First-principles data

1. gas-phase reaction Sc(OiPr)3 + H2O → Sc(OH)(OiPr)2 + iPrOH: CCSD(T)//PBE0-D3(BJ) (remark: not checked against measurements) ΔrH(298 K) 13.0 kJ/mol
2. gas-phase reaction Ru(CO)4 → Ru(CO)3 + CO: CCSD(T)//PBE0-D3(BJ) (remark: not checked against measurements) heat of reaction, ΔH, at 298 K 162.2 kJ/mol
3. gas-phase reaction cyclo[C(CH2CH3)CH2CH2CH2CH2CH] → cyclo[C(CHCH2)CH2CH2CH2CH2CH] + H2: ωB97M-V//PBE0-D3(BJ) (remark: not checked against measurements) heat of reaction, ΔH, at 298 K 118.2 kJ/mol
4. gas-phase reaction Al(N(CH3)2)2(EtCp) → Al(N(CH3)2)2 + EtCp: PBE0-D3(BJ) (remark: not checked against measurements) heat of reaction, ΔH, at 298 K 305.5 kJ/mol, ΔrS at 298 K, 1 bar 214 J/(mol K)
5. gas-phase reaction Al(CH3CH(CH3)O)(CH3)2 → Al(CH3CH(CH3)O)(CH3) + CH3: ωB97M(2)//PBE0-D3(BJ) (remark: not checked against measurements) heat of reaction, ΔH, at 298 K 350.8 kJ/mol
6. gas-phase reaction MoO2Br → MoO2 + Br: rev-vdW-DF2//PBE0-D3(BJ) (remark: not checked against measurements) heat of reaction, ΔH, at 298 K 390.6 kJ/mol
7. gas-phase reaction SnMe3(vinyl) → SnHMe3 + C2H2: PBE0-D3(BJ) (remark: not checked against measurements) ΔrH(298 K) 176.5 kJ/mol, molar reaction entropy Δ_rS_m at 298 K and 1 bar 132 J/(mol K)
8. gas-phase reaction IrCp(chd) + H2 → IrH(chd) + CpH, chd: 1,3-cyclohexadiene: ωB97M(2)//PBE0-D3(BJ) (remark: not checked against measurements) ΔrH(298 K) 274.4 kJ/mol
9. gas-phase reaction SiH2(CH3)2 → SiH2CH3 + CH3: ωB97M-V//PBE0-D3(BJ) (remark: not checked against measurements) heat of reaction, ΔH, at 298 K 383.8 kJ/mol
10. gas-phase reaction cyclo[CHCHCHCHCHCHCHCH] → cyclo[CCHCHCHCHCHCHCH] + H: r2SCAN-D4//PBE0-D3(BJ) heat of reaction, ΔH, at 298 K 365.0 kJ/mol
11. gas-phase reaction Sc(Me-amd)3 → ScH(Me-amd)2 + CH3NC(CH3)NCH2, Me-amd: N,N'-dimethylacetamidinate: ωB97M-V//PBE0-D3(BJ) (remark: not checked against measurements) heat of reaction, ΔH, at 298 K 315.0 kJ/mol
12. the gas-phase reaction TiBr4 + HF → TiFBr3 + HBr: ωB97M(2)//PBE0-D3(BJ) (remark: not checked against measurements) ΔrH(298 K) -9.9 kJ/mol